Simulation summary

formula & symmetry & case & method & remark & result \\
\hline
UNi$_4$Al & F$\bar{4}$3m, cubic & +2% biaxial strain in the (001) plane & MACE-MPA-0 (machine-learned potential) & - & lowest zone-center optical phonon frequency (negative if imaginary) 44.11 1/cm \\
L12 TiAl3 & Pm-3m & -0.75% biaxial strain in the (001) plane & r²SCAN & - & cell volume per atom 15.3 A^3/atom \\
Pt$_2$Tl$_3$ & P$\bar{3}$m1, trigonal & - & GGA-PBEsol & without LO-TO splitting & top zone-centre optical mode 146 1/cm \\
KGdSeS & P2/m, monoclinic & - & LDA+U+SOC & - & directionally averaged hole effective mass (harmonic mean) 0.410 mₑ; largest atomic spin magnetic moment 6.833 Bohr magnetons; magnitude of the largest atomic orbital magnetic moment 0.013 Bohr magnetons \\
Ba$_4$CuAuBi$_2$ & P4/mmm, tetragonal & - & PET-OMat-S (machine-learned potential) & - & lowest zone-center optical phonon frequency (negative if imaginary) 29.11 1/cm \\
Si$_2$CN$_4$ & Aea2, orthorhombic & +1% uniaxial strain along [010] & HSE & - & m$_e$* 0.92 mₑ \\
CeY3Rh4P4 & C2 & +2% biaxial strain in the (001) plane, other dimensions held & GGA-PBEsol & doubtful: the average over energy may be far from the value at the Fermi level itself, and can even change the other way & near-Fermi-level density of states (DOS, window half-width ≈ 0.4 eV) 1.014 states/eV per atom \\
LiZrIrSi & F-43m & - & HSE & - & cell volume per atom 14.6 A^3/atom \\
RuO$_4$ & C2/c, monoclinic & at 1.5 GPa & rev-vdW-DF2 & - & onset of the high-absorption region (α ≥ 10/μm) 2.466 eV; reflectivity at 589 nm 28.83 %; n(589 nm) 3.319; extinction coefficient k at 589 nm 0.003; n(193 nm) 1.806; extinction coefficient k at 193 nm 0.977 \\
Sr$_2$AuZn$_3$ & Imm2, orthorhombic & - & MACE-MPA-0 (machine-learned potential) & without LO-TO splitting & top zone-centre optical mode 131 1/cm \\
ZrTiNbSb & I4/mmm, tetragonal & - & HISS & - & calculated energy band gap 0.00 eV \\
Ta$_2$Cr & I4/mmm, tetragonal & -0.5% uniaxial strain along [110] & PBEsol+DMFT & - & highest long-lived on-site d-electron moment in the paramagnetic (PM) phase 0.303 Bohr magnetons; max. d-shell μ$_{inst}$ 1.868 Bohr magnetons; quasiparticle mass renormalisation 1.170 \\
In4P3As & R3m & - & HSE & - & calculated E$_g$^dir 0.998 eV; directionally averaged hole effective mass (harmonic mean) 0.162 mₑ \\
C$_2$H$_8$ZnN$_2$O$_4$Te$_2$ & P2$_1$/c, monoclinic & at 8 GPa & HSE & - & calculated energy band gap 2.89 eV \\
CrRuCo$_4$Al$_2$ & R$\bar{3}$m, rhombohedral & - & GGA-PBEsol & - & K$_0$ 214 GPa \\
Hg3Zn2S5 & R3m & +1% biaxial strain in the (11-20) plane & Stillinger-Weber (force field) & - & energy difference ΔE with respect to the unstrained lattice 1.732 meV atom⁻¹; average of the two in-plane principal stresses (tension taken as positive) 1.183 GPa \\